According to r2SCAN, Ga₅Al(BO₃)₆ (P3̄) has a magnetic moment per atom of 0.0 μ_B/atom. At the r2SCAN level, BaZn(BO3)F (P-6) shows a magnetic moment per atom of 0.0 μ_B/atom. At the r2SCAN level, Lu₇AlC₂ (Fm3̄m) shows a magnetic moment per atom of 0.4 μ_B/atom. According to PBE, Zr₂Ni₃Si₄ (Cmce) has a magnetic moment per atom of 0.0 μ_B/atom.